Computed values

| Compound | Space group | System | Functional | Remark | Result |
|---|---|---|---|---|---|
| bismuth tungsten oxide (Bi₂WO₆) | Aea2 | (110) surface plane | DFT (r2SCAN) | - | surface formation energy 0.57 J m⁻² |
| CuCd₂InS₄ | I4̄2m | - | DFT (r2SCAN) | - | mean atomic volume 23.2 Å³ per atom |
| Sc₄AlN₃ | P6₃/mmc | - | r2SCAN+rVV10 | - | total magnetic moment per atom 0.00 μB per atom |
| NaAlI4 | Pnma | (011) surface | band alignment in G0W0 (on r2SCAN's bands) | - | G0W0 ionization potential 8.12 eV; G0W0 electron affinity of the most stable surface 2.32 eV |
| Nd₂InTe | Cmcm | - | r2SCAN+rVV10 | - | mean atomic volume 31.2 Å³ per atom |
| TiCu₂ | Cmcm | - | DFT (r2SCAN) | - | largest local moment 0.58 Bohr magnetons; saturation magnetisation μ_0M_s 0.00 T; abs(P(EF)) 0.00 %; ferromagnetic stabilization energy relative to the lowest competing magnetic order -12 meV per magnetic atom |
| Tb₂Rh₃Ge | R3̄m | - | DFT (r2SCAN) | - | enthalpy of formation -0.96 eV atom⁻¹ |
| burnt lime (CaO) | F4̄3m | - | the study of doping limits (r2SCAN, against HSE06's band edges) | - | upper limit of the Fermi level under n-type doping, measured down from the CBM -1.37 eV; EF − EV at the p-type doping limit 0.01 eV; minimum of the electron and hole doping limits -1.37 eV |
| GaZr3N2 | P63/mmc | (10-12) surface | DFT (r2SCAN) | - | work function 3.74 eV |
| D022 WNi₃ | - | (112) surface plane, spin polarisation off | DFT (r2SCAN) | - | surface formation energy 2.60 J m⁻² |
| Cu₃NbO₄ | I4̄2m | (213) surface plane | DFT (r2SCAN) | perhaps lowered by a distortion | surface formation energy 0.40 J m⁻² |
| BiN | Fm-3m | - | DFT (r2SCAN) | - | mean atomic volume 16.7 Å³ per atom |